According to PBEsol, the band of the symmetric C-H stretch of CH2 bonded to C and Ru (2 modes per cell) at the reacting site after the step Ru(dmbd)(CO)3 → Ru(dmbd)(CO)2* + CO (dmbd = 2,3-dimethylbutadiene) on β-Si₃N₄(0001) with NH₂ and NH coverages of 6.0 and 6.0 nm⁻² (computational cell 1.5 nm² in area) (remark: such values missed their lab check in r2SCAN+rVV10; the product may have lower forms) has a harmonic wavenumber (intensity-weighted mean) of 3009 cm-1. According to DD-r2SCAN, hafnium on the yttrium site in cubic yttrium oxide (Ia3̄, No. 206) (at the Y site with 6 O neighbors (average distance 2.28 Å), spin moment 1 μB in the 0 charge state and 0 μB in the -1 charge state, with the -1 charge state in a metastable structure) (remark: a lower electronic state was found; such values missed their lab check) has a relaxation energy (charge 0, from the geometry of charge -1) of 0.96 eV, a Huang Rhys factor (charge 0, from the geometry of charge -1) of 23, an effective phonon energy (charge 0, along the 0/-1 configuration coordinate) of 35 meV, a relaxation energy (charge -1, from the geometry of charge 0) of 0.77 eV, a Huang Rhys factor (charge -1, from the geometry of charge 0) of 19 and an effective phonon energy (charge -1, along the 0/-1 configuration coordinate) of 32 meV. According to r²SCAN, (111) cleavage through a layer of interstitial H in cubic Rh (rhodium) (Fm3̄m, No. 225) (31.98 H nm⁻² = 2 H per 2D primitive cell, cell charge q = 0, layer spacing d = 2.19 Å at the cut, H-bearing surface relaxed after cleavage) has a Bader charge of H of -0.14 e, a shortest H-Rh distance of 1.828 Å and a height of H above the outermost host atom of 0.97 Å. According to HSE06, an O atom (bonded to 1 Si at 1.64 Å and 2 Hf at 2.26 to 2.33 Å; 2.6 Å from the defect's centre; 1.0 Å into the amorphous HfO2 from the interface) at interstitial H (charge -1; 1.5 Å into the amorphous SiO2 from the interface) in a stack of amorphous HfO₂ film on amorphous SiO₂ (remark: one small model of the interface) has an intrinsic-atomic-orbital (IAO) charge of O (ground state) of -0.89 e. At the r2SCAN with a full core hole level, an O atom (neighbours Ga at 1.91 Å (which has 4 O), Zn at 2.02 Å (4 O), In at 2.16 Å (6 O), In at 2.37 Å (6 O)) in amorphous In-Ga-Zn-O (In:Ga:Zn = 3:2:1) (sample 7, generated by quenching, no defect introduced, smeared by 1 eV, energy axis anchored to the peak position measured for ZnO) (remark: not checked against measurements; a learned potential made the glass) shows a peak cross-section of the O K-edge absorption (1st of 2 peaks) of 1.35 Mb and a peak cross-section of the O K-edge absorption (2nd of 2 peaks) of 0.76 Mb. According to HSE06 on r2SCAN geometries, an O atom (bonded to 4 Ga; to 3 Ga without the defect; 3.72 Å from the defect) at interstitial H (charge -1; as a hydroxyl; nearest metals Ga at 2.4 Å, Ga at 2.6 Å, Ga at 3.0 Å, Ga at 3.4 Å and Ga at 3.4 Å) in Ga₂O₃ (amorphous) (remark: such values missed their lab check; a learned potential made the glass; metals trap two of the electrons; includes a lasting rearrangement of the glass) has a quadrupole coupling C_Q of ¹⁷O of 3.63 MHz. At the r²SCAN level, rhodium on the gallium site in cubic ordered Ga₀.₇₅Al₀.₂₅P (P4̄3m, No. 215) (alloy with an ordered atomic arrangement) (remark: the spin is unsure; a lower state may be missing) shows a unpaired electrons (charge +1) of 1 and a local moment on the Rh atom (charge +1, in its PAW sphere) of 0.37 μB. At the HSE06 level, the vacancy–tin complex (V_Ga–Sn_Ga) in alpha-gallium nitride (charge +1, spin 3/2, about Cs symmetry, nucleus: Ga with 4 N at 1.92 to 1.95 Å, 3.91 Å from the atom with the most spin, mean of 2 alike) (remark: the ground state is unsure) shows a quadrupole coupling eQVzz/h of ⁶⁹Ga of -14.2 MHz, a field-gradient asymmetry η of 0.33, a net spin on the atom (in its Voronoi cell) of -0.005 electrons, a net s spin on the atom (in its PAW sphere) of -0.006 electrons, a net p spin on the atom (in its PAW sphere) of -0.011 electrons and a net d spin on the atom (in its PAW sphere) of 0.009 electrons. At the r2SCAN ΔSCF on HSE06 geometries level, a Ga atom (bonded to 1 H at 1.84 Å and 4 N at 1.98 to 2.04 Å; bonded to the added H; 4.2 Å into the Al0.25Ga0.75N from the interface at the Ga face (0001) of GaN) at interstitial H (charge -1; 4.8 Å into the Al0.25Ga0.75N from the interface at the Ga face (0001) of GaN) in a stack of Al₀.₂₅Ga₀.₇₅N grown pseudomorphically on GaN(0001) (remark: atoms' shifts narrowly missed their lab check; one small model of the interface; the alloy is an ordered stand-in) shows a core-level Ga 2p binding-energy shift (relative to the same atom without the defect) of -0.70 eV. At the PBEsol ΔSCF on HSE06 geometries level, a Zn atom (bonded to 2 O at 1.95 to 1.97 Å and 1 Ga at 2.40 Å; 1.6 Å from the defect's centre; 0.6 Å into the amorphous InGaZn4O7 from the interface) at an O vacancy (charge 0; 2.0 Å into the amorphous InGaZn4O7 from the interface) in a stack of amorphous HfO₂ film on amorphous InGaZn₄O₇ (remark: atoms' shifts narrowly missed their lab check; one small model of the interface; includes a wider rearrangement of the stack; atoms move off their sites) shows a core-level Zn 2p binding-energy shift (relative to the mean line inside the amorphous InGaZn4O7 without the defect) of 0.21 eV, an initial-state part of the Zn 2p shift (relative to the mean line inside the amorphous InGaZn4O7 without the defect) of 0.83 eV and a final-state (screening) part of the Zn 2p shift (relative to the mean line inside the amorphous InGaZn4O7 without the defect) of -0.62 eV. According to r2SCAN on HSE06 geometries, C on O's site next to Sr on Zr's site in monoclinic ZrO2 (P21/c) (charge -1, spin 1/2, on the O site with 3 Zr at a mean 2.09 Å, about C1 symmetry, nucleus: C with 1 O at 1.44 Å and 2 Zr at 2.16 to 2.27 Å, part of the defect and with the most spin) (remark: in a test radical the isotropic part was over 25% off the all-electron value) has an isotropic ¹³C hyperfine coupling a of 138 MHz and an axial ¹³C hyperfine coupling b (A∥ = a + 2b) of 63.3 MHz. At the DD-PBE0 on HSE06 geometries level, the scandium–carbon complex (Sc_Hf–C_O) in monoclinic hafnium oxide (P2₁/c, No. 14) (charge +2, spin 1/2, on the O site with 3 Hf at a mean 2.08 Å, about C1 symmetry, nucleus: O with 1 C at 1.37 Å, 1 Hf at 2.17 Å and 1 Sc at 2.24 Å, 1.37 Å from the atom with the most spin) shows an isotropic ¹⁷O hyperfine coupling a of -13.4 MHz, an axial ¹⁷O hyperfine coupling b (A∥ = a + 2b) of -21.7 MHz, a quadrupole coupling eQVzz/h of ¹⁷O of -7.46 MHz and a net spin on the atom (in its Voronoi cell) of 0.124 electrons.